First-principles data

When Nb2Mo5 (I4/mmm) (+1.6% uniaxial strain along [110]) is calculated with r2SCAN+SOC, the average DOS within approximately ±0.2 eV of the Fermi level is 0.505 states/eV per atom.
When Y2AuMg (Fm-3m) (+2% biaxial strain in the (111) plane) is calculated with r2SCAN, the average DOS within approximately ±0.2 eV of the Fermi level is 0.697 states/eV per atom, the avg. Fermi velocity v$_{F}$ is 4.200 10⁵ m/s, the E$_{strain}$ is 7.752 meV/atom and the half-trace of the in-plane stress tensor (compression negative) is 2.451 GPa.
When Nb$_{2}$PdSe$_{6}$ (C2/m, no. 12) (+1.5% biaxial strain in the (100) plane) is calculated with OFR2, the average DOS within approximately ±0.2 eV of the Fermi level is 0.563 states/eV per atom.
When Cu$_{2}$Pd$_{6}$B (Fm$\bar{3}$m, no. 225) (+1% biaxial strain in the (001) plane) is calculated with r2SCAN, the average DOS within approximately ±0.2 eV of the Fermi level is 0.488 states/eV per atom and the half-trace of the in-plane stress tensor (compression negative) is 1.247 GPa.
We ran LDA on MoP (P6$_{3}$/mmc, no. 194) (+1% biaxial strain in the (0001) plane) and found that its average DOS within approximately ±0.2 eV of the Fermi level is 0.409 states/eV per atom, its avg. Fermi velocity v$_{F}$ is 6.083 10⁵ m/s, its E$_{strain}$ is 2.914 meV/atom and its half-trace of the in-plane stress tensor (compression negative) is 3.489 GPa.
When Mo$_{3}$Ti$_{4}$ (Cm, no. 8) (-1% biaxial strain in the (010) plane) is calculated with PBEsol, the average DOS within approximately ±0.2 eV of the Fermi level is 1.171 states/eV per atom, the E$_{strain}$ is 2.755 meV/atom and the half-trace of the in-plane stress tensor (compression negative) is -2.905 GPa.
When AuFe$_{4}$Ta (F$\bar{4}$3m, no. 216) is calculated with WC, the average DOS within approximately ±0.2 eV of the Fermi level is 0.548 states/eV per atom, the electron spin polarization in an energy window around E$_{F}$ is -2.60 % and the maximum site-projected spin moment is 1.687 μB.
We ran PBEsol on CrPdP (P-62m) (spins up-up-down) and found that its average DOS within approximately ±0.2 eV of the Fermi level is 0.749 states/eV per atom, its electron spin polarization in an energy window around E$_{F}$ is -10.43 %, its maximum site-projected spin moment is 2.616 μB and its energy relative to the ferromagnetically initialized state is 123.8 meV per Cr atom.
When PtNiZr$_{2}$ (Pmc2$_{1}$, no. 26) is calculated with LDA, the average DOS within approximately ±0.2 eV of the Fermi level is 0.824 states/eV per atom.
When BiTi$_{2}$ (I4/mmm, no. 139) is calculated with LDA, the average DOS within approximately ±0.2 eV of the Fermi level is 1.259 states/eV per atom.
We ran PBEsol on Pr$_{2}$O$_{2}$S (P$\bar{3}$m1, no. 164) (+1% biaxial strain in the (11-20) plane) and found that its average DOS within approximately ±0.2 eV of the Fermi level is 2.399 states/eV per atom, its electron spin polarization in an energy window around E$_{F}$ is 100 %, its maximum site-projected spin moment is 1.854 μB, its E$_{strain}$ is -0.511 meV/atom and its half-trace of the in-plane stress tensor (compression negative) is 1.577 GPa.
We ran SG4 on Zr6AgAu (Pm-3) and found that its average DOS within approximately ±0.2 eV of the Fermi level is 1.153 states/eV per atom.
We ran MS0 on Ga$_{2}$AsTe (P6$_{3}$/mmc, no. 194) (remark: doubtful) and found that its average DOS within approximately ±0.2 eV of the Fermi level is 0.386 states/eV per atom.
We ran AM05 on PdIr$_{3}$ (Pmmn, no. 59) and found that its average DOS within approximately ±0.2 eV of the Fermi level is 1.510 states/eV per atom.
We ran r2SCAN+rVV10 on PdRuAs (F$\bar{4}$3m, no. 216) (on the lattice of RuPdP) and found that its average DOS within approximately ±0.2 eV of the Fermi level is 0.355 states/eV per atom and its avg. Fermi velocity v$_{F}$ is 7.838 10⁵ m/s.
When HgSbAs (P3m1, no. 156) is calculated with rev-vdW-DF2, the average DOS within approximately ±0.2 eV of the Fermi level is 0.294 states/eV per atom and the energy difference ΔE with respect to the R3m phase is -13.41 meV/atom.